## Pr4SnTe3 (I4/mmm)
r²SCAN, for the best-conducting or the mean polarisation results
remark: above a zero of ε1 at 1.24 eV that is too damped to count
energy of the lowest plasmon for the best-conducting or the mean polarisation: 14.02 eV

## CaO3Ru (Pnma, No. 62), wavelength: 633, thickness: 10
r²SCAN, for the best-conducting or the mean polarisation results
energy of the lowest plasmon for the best-conducting or the mean polarisation: 1.36 eV

## MgN4Ti3 (Cmmm, No. 65)
r²SCAN, for the best-conducting or the mean polarisation results
remark: above a zero of ε1 at 1.88 eV that is too damped to count
energy of the lowest plasmon for the best-conducting or the mean polarisation: 11.71 eV

## Tb2Os2Al (Immm)
r²SCAN, for the best-conducting or the mean polarisation results
remark: above a zero of ε1 at 2.60 eV that is too damped to count
energy of the lowest plasmon for the best-conducting or the mean polarisation: 15.22 eV

## Ta5V (Cmmm), wavelength: 555, thickness: 200
PBEsol, for the best-conducting or the mean polarisation results
remark: above a zero of ε1 at 2.00 eV that is too damped to count
energy of the lowest plasmon for the best-conducting or the mean polarisation: 13.90 eV

## CaLaNi2 (Amm2)
r²SCAN, for the best-conducting or the mean polarisation results
energy of the lowest plasmon for the best-conducting or the mean polarisation: 10.19 eV

## CN7Ta8 (Fm-3m, No. 225)
r²SCAN, for the best-conducting or the mean polarisation results
remark: above a zero of ε1 at 4.39 eV that is too damped to count
energy of the lowest plasmon for the best-conducting or the mean polarisation: 19.91 eV

## C3STi4 (P63/mmc, No. 194)
r²SCAN+rVV10, for the best-conducting or the mean polarisation results
remark: above a zero of ε1 at 0.17 eV that is too damped to count
energy of the lowest plasmon for the best-conducting or the mean polarisation: 12.30 eV

## CrB-type GaSc
r²SCAN, for the best-conducting or the mean polarisation results
remark: above a zero of ε1 at 1.08 eV that is too damped to count
energy of the lowest plasmon for the best-conducting or the mean polarisation: 14.09 eV

## MnNiP (Pnma, No. 62)
r²SCAN, for the best-conducting or the mean polarisation results
remark: above a zero of ε1 at 0.93 eV that is too damped to count
energy of the lowest plasmon for the best-conducting or the mean polarisation: 20.96 eV

## Ni6Pr12Zn (Im-3, No. 204)
r²SCAN, for the best-conducting or the mean polarisation results
remark: above a zero of ε1 at 0.43 eV that is too damped to count
energy of the lowest plasmon for the best-conducting or the mean polarisation: 11.62 eV

## CuCr2Te4 (Fd-3m)
r²SCAN, for the best-conducting or the mean polarisation results
remark: above a zero of ε1 at 0.45 eV that is too damped to count
energy of the lowest plasmon for the best-conducting or the mean polarisation: 16.97 eV